According to r2SCAN+U, MoO₆Zr₂(01-1) in P-1, triclinic (O-terminated, with O and Zr₂MoO₂ beneath) has a moment within spheres of topmost atoms (Mo) of 1.10 μB.
According to r2SCAN meta-GGA, O₁₂ReTm₆(14-50) in R-3, rhombohedral (terminated by 2 O, with Tm₆ReO₈ beneath) (remark: 4f moments left out) has a moment within spheres of topmost atoms (Re) of 0.00 μB.
According to r2SCAN meta-GGA, Co₃Ga₄(0001) in R-3m, rhombohedral (Ga-terminated, with Co beneath) has a moment within spheres of topmost atoms (Co) of 0.88 μB.
According to r2SCAN+rVV10, C₁₄H₂₀CoCuN₄O₁₂(-111) in P-1, triclinic (H-terminated, with H and O beneath) has a moment within spheres of topmost atoms (Cu) of 0.63 μB and a moment within spheres of topmost atoms (Co) of 2.59 μB.
At the r2SCAN meta-GGA level, a (010) slab of blossite (Cu₂O₇V₂) (O-terminated, with CuO beneath) shows a moment within spheres of topmost atoms (Cu) of 0.59 μB.
According to r2SCAN meta-GGA, the (100) surface of ScCoGe in Pnma (ending in Sc over Co) has a moment within spheres of topmost atoms (Co) of 0.48 μB.
At the r2SCAN+U level, the (100) surface of CaNiP2O7 in P-1 (ending in O over O and O) shows a moment within spheres of topmost atoms (Ni) of 1.70 μB.
At the r2SCAN meta-GGA level, FeGa₂Ir₄Mg(101) in P4/mmm, tetragonal (terminated by half a layer of MgFe, with 2 Ir beneath) shows a moment within spheres of topmost atoms (Fe) of 3.31 μB.
According to r2SCAN+U, NiO₆PtSr₃(11-20) in R-3c, rhombohedral (terminated by 2 Sr, with 2 O beneath) has a moment within spheres of topmost atoms (Ni) of 1.69 μB.
At the r2SCAN meta-GGA level, a (10-1) slab of stoiberite (Cu₅O₁₀V₂) (O-terminated, with O, O, Cu, CuO and O beneath) shows a moment within spheres of topmost atoms (Cu) of 0.52 μB.
At the r2SCAN+rVV10 level, Te₂V(001) in C2/m, monoclinic (Te-terminated, with V beneath) shows a moment within spheres of topmost atoms (V) of 1.55 μB.
According to r2SCAN meta-GGA, Ru₄SbZr₃(01-12) in R-3m, rhombohedral (terminated by half a layer of Zr, with 2 Ru beneath) has a moment within spheres of topmost atoms (Ru) of 0.00 μB.
According to r2SCAN meta-GGA, the (10-10) surface of NiMnSe2 in P-3m1 (ending in Se over NiMn) has a moment within spheres of topmost atoms (Ni) of 1.20 μB and a moment within spheres of topmost atoms (Mn) of 4.22 μB.
At the r2SCAN meta-GGA level, CoGd₃Ni(20-1) in C2/m, monoclinic (Gd-terminated, with Gd and Co beneath) shows a moment within spheres of topmost atoms (Gd) of 7.31 μB and a moment within spheres of topmost atoms (Co) of 1.25 μB.
According to r2SCAN meta-GGA, As₂BaFeNi(001) in I-4m2, tetragonal (terminated by half a layer of Ba, with As beneath) has a moment within spheres of topmost atoms (Fe) of 2.79 μB.
According to r2SCAN meta-GGA, Al₃Fe₄Ge(110) in P4/mmm, tetragonal (Al3Fe4Ge-terminated, with Al3Fe4Ge beneath) has a moment within spheres of topmost atoms (Fe) of 2.60 μB.